{"compound": "stannite-type Cu2CdSnTe4", "method": "HSE06", "ΔHf [eV/atom]": -0.3}
{"compound": "ordered Mg0.8Zn0.2Se", "space_group": "Cmc2_1, #36", "method": "r2SCAN+rVV10", "ΔHf [eV/atom]": -1.3}
{"compound": "BaRhAs", "space_group": "P63/mmc", "method": "r2SCAN+rVV10", "ΔHf [eV/atom]": -0.9}
{"compound": "inverse trirutile Cr2WO6", "space_group": "P42/mnm", "method": "r2SCAN", "ΔHf [eV/atom]": -2.4}
{"compound": "PbMg7Zn24O32", "space_group": "P1, #1", "method": "r2SCANh", "ΔHf [eV/atom]": -1.9}
{"compound": "DyFe2Al", "space_group": "P-3m1, #164", "method": "r2SCAN", "ΔHf [eV/atom]": -0.2}
{"compound": "Sc4Bi3Te", "space_group": "Cmmm, #65", "method": "r2SCAN", "ΔHf [eV/atom]": -1.0}
{"compound": "Zr3GaC", "space_group": "Pm-3m, #221", "method": "r2SCAN", "ΔHf [eV/atom]": -0.6}
{"compound": "La2Ni21B6", "space_group": "Fm-3m, #225", "method": "r2SCAN", "ΔHf [eV/atom]": -0.2}
{"compound": "RuBe3Cd4Sn8P16", "space_group": "I-4, #82", "method": "r2SCAN", "ΔHf [eV/atom]": -0.2}
{"compound": "Ag16RuTa15O48", "space_group": "R-3, #148", "method": "r2SCAN", "ΔHf [eV/atom]": -2.1}
{"compound": "Ca2Mg(BO3)2", "space_group": "C2/m, #12", "method": "HSE06", "ΔHf [eV/atom]": -2.9}
{"compound": "ThBi2", "space_group": "P4/nmm, #129", "method": "r2SCAN+rVV10", "ΔHf [eV/atom]": -0.7}
{"compound": "half-Heusler ScAuSn", "space_group": "F-43m, #216", "method": "r2SCAN+rVV10", "ΔHf [eV/atom]": -0.9}
{"compound": "monazite-type lead selenate", "method": "r2SCAN+rVV10", "ΔHf [eV/atom]": -1.1, "experiment": "formation enthalpy = -609.2 kJ/mol (298 K)"}
{"compound": "YNi3ZnAl", "space_group": "P2/m, #10", "method": "r2SCAN", "ΔHf [eV/atom]": -0.5}